First-principles data

Compound	Space group	Method	ΔH_f [eV per atom]
KHSO5·H2O	C2/c	r2SCAN+rVV10	-1.29
trigonal cobalt nickel hydride (Co3NiH2)	P-3m1, #164	r2SCAN+rVV10	0.04
rhombohedral Y2Ni11Al6 intermetallic	R-3m, #166	DFT-r2SCAN	-0.50
hexagonal Pd3Bi intermetallic	P6_3/mmc, #194	DFT-r2SCAN	-0.22
RbMoBr4	C2/c	DFT-r2SCAN	-1.19
Hf2ZrN2	R-3m	DFT-r2SCAN	-1.61
trigonal U2PN2	P-3m1, #164	DFT-r2SCAN	-1.60
CdFeF4	P2/c	r2SCAN+U	-2.50